Calculated properties

Ge3S5 in Cmcm by r2SCAN+rVV10 -> net magnetic moment 0.00 μB per atom
rubidium hexafluorogermanate in I-42m, tetragonal by r2SCAN meta-GGA -> computed least direct gap 2.27 eV
strontium zirconate in R-3, rhombohedral by r2SCAN meta-GGA -> shear modulus 52 GPa, Young's modulus 137 GPa [measured: SrZrO3 (perovskite, Pnma): Young's modulus = 169.5 GPa (ceramic, pressureless sintered, nanoindentation)]
KS₈Sn₄ in C2/m, monoclinic by r2SCAN+rVV10 -> computed excess of a free layer's least direct gap over its band gap 0.00 eV, depth of a free layer's highest filled level below the vacuum's 6.69 eV, step in the vacuum level across a free layer 0.00 eV, computed excess of a free layer's band gap over the crystal's 0.16 eV, net moment of a free layer 0 μB per nm²
FeO₆Sc₃ in Ia-3, cubic by r2SCAN+U -> volume 11.6 Å³ per atom
BMnRh in Pnma, orthorhombic, (2 0 1) surface by r2SCAN meta-GGA -> surface energy 2.02 J/m²
PtN2O7 in Pc by r2SCAN+rVV10 -> formation energy -0.31 eV per atom
AsGaSZn in R3m, rhombohedral, light: 638, lifetime: 1, gap: HSE06, bands: semilocal by HSE06, with r2SCAN's spin-orbit correction -> computed band gap in the cell 1.74 eV